First-principles data

r2SCAN run on LuHfNO₂ (Imma) (remark: doubtful: two programs disagree under PBEsol) finished: ΔH_f = -3.02 eV/atom
SOGGA run on Ba₂LaBiO₆ (C2/m) finished: calculated smallest valence-to-conduction band gap at the same k-point = 2.186 eV [experiment: optical gap 1.77 eV (monoclinic double perovskite, powder, diffuse reflectance)]